First-principles data

r²SCAN run on BaAlSiF (P4/nmm), (100) surface, 4.2 Å film finished: surface energy σ = 0.77 J m-2
DFT-LDA run on IrCo2Mn3Si6 (C2/m) finished: DOS near E_F (about ±0.4 eV) = 0.419 states/eV per atom
GGA-PBEsol run on BaPd2SnSb (P21/m), (010) surface, 9.3 Å film finished: surface energy σ = 0.84 J m-2
r²SCAN run on Mo2Se3Te (Pm), In_Mo (next to 2 Mo, 5 Se and 1 Te), 1 in 8 (remark: doubtful: it includes the strain energy of another functional's geometry) finished: ΔE_sub = 1.82 eV
GGA-PBEsol run on Ga2IrZr (001) (Cmcm), 12.8 Å film finished: surface energy σ = 1.84 J m-2
r²SCAN run on Zn2Cu5Au (Pbam), Pt_Au, 1 in 4 finished: unit-cell edge length a = 5.274 angstrom, unit cell dimension b = 10.48 angstrom, lattice constant c = 3.666 angstrom, average distance from the impurity site to the 12 nearest atoms = 2.632 angstrom, change in average atomic volume = -0.583 %
r²SCAN run on VTa2O6 (P42/mnm), P_O (site 2 of 2), 1 in 24 (remark: not the ground state) finished: ΔE_sub = 6.93 eV
TM run on Zr3TiMoC5 (Cm), neutral C vacancy (site 5 of 5), 30-atom cell finished: DOS near E_F (about ±0.4 eV) = 0.234 states/eV per atom